Crystal	Symmetry	Case	Method	Remark	Surface energy [J/m²]	measured
ZrTiSi₂(100) surface	Pmn2₁, No. 31	5.5 Å thick layer	LDA	doubtful: it includes the strain energy of another functional's geometry	2.2	-
TiSnTe4	Imma	(110) surface, 11.4 Å film	PBE+rVV10L	doubtful: it includes the strain energy of another functional's geometry	0.3	-
AgTe₂Se(100) surface	I4/mmm, No. 139	11.7 Å thick layer	SevenNet-0 (machine-learned potential)	-	0.1	-
CdO(001) surface	Fm3̄m, No. 225	11.9 Å thick layer	PBE+D3(BJ)	doubtful: it includes the strain energy of another functional's geometry	0.9	CdO (Fm-3m): mean surface energy = 0.5 J/m² (rough surface enthalpy from heat of dissolution of powder, heat of solution calorimetry)
CuBi(101̄0) surface	P6₃/mmc, No. 194	7.5 Å thick layer	PBE+D3(BJ)	doubtful: it includes the strain energy of another functional's geometry	1.0	-
white tin (Sn)	-	(110) face, 6.3 Å thick layer	PET-MAD-S 1.6 (machine-learned potential)	-	0.6	Sn (I41/amd): mean surface energy = 0.69 J/m²
CuCrS₂(112̄0) surface	R3m, No. 160	5.2 Å thick layer	r2SCAN	-	0.8	-
rock-salt InAs	Fm-3m	(001) surface, 14.4 Å film	PBE+D3(BJ)	doubtful: it includes the strain energy of another functional's geometry	0.6	InAs (F-43m): surface energy = 0.43 J/m² (single crystal, (110) face, indentation)
HfZrO₄(001) surface	P2₁/c, No. 14	5.4 Å thick layer	LDA	doubtful: it includes the strain energy of another functional's geometry	1.5	-
wurtzite CdTe	P63mc	(10-10) surface, 15.9 Å film	r2SCAN	doubtful: it includes the strain energy of another functional's geometry	0.2	-
HfGeO4	Cmmm	(100) surface, 6.6 Å film	BLYP	doubtful: it includes the strain energy of another functional's geometry	0.4	-
ReRu₃(0001) surface	P6₃/mmc, No. 194	6.5 Å thick layer	SevenNet-0 (machine-learned potential)	-	2.6	-
Ga₅As₃Sb₂(010) surface	Cm, No. 8	4.2 Å thick layer	PET-MAD-S 1.6 (machine-learned potential)	-	0.5	-
Al2Ru	Fm-3m	(110) surface, 10.2 Å film	SCAN	doubtful: it includes the strain energy of another functional's geometry	1.7	-
B₃As₂Sb(100) surface	Imm2, No. 44	5.2 Å thick layer	MACE-MPA-0 (machine-learned potential)	-	0.8	-
LiBGeO4	I-4	(100) surface, 9.0 Å film	SevenNet-0+D3(BJ) (machine-learned potential)	-	1.6	-
GaAl₄P₃As₂(100) surface	Imm2, No. 44	5.9 Å thick layer	revPBE	doubtful: it includes the strain energy of another functional's geometry	0.7	-
rock-salt RbCl(001) surface	Fm3̄m, No. 225	19.6 Å thick layer	LAK	doubtful: it includes the strain energy of another functional's geometry	0.2	-
CoCu	R-3m	(11-20) surface, 7.5 Å film	EAM (force field)	-	2.0	-
delafossite CuInO₂(101̄0) surface	-	3.8 Å thick layer	PBEsol	-	1.3	-
CsNiCl₃(112̄0) surface	P6₃/mmc, No. 194	14.2 Å thick layer	vdW-DF2	doubtful: it includes the strain energy of another functional's geometry	0.4	-
RbKRe₄As₄(010) surface	C2/m, No. 12	5.9 Å thick layer	PET-OMat-S (machine-learned potential)	-	1.3	-
MgCdZnO₃(112̄0) surface	P3m1, No. 156	7.9 Å thick layer	PBE	-	1.2	-
zinc-blende HgSe	F-43m	(110) surface, 6.6 Å film	r2SCAN+D3(BJ)	doubtful: it includes the strain energy of another functional's geometry	0.3	-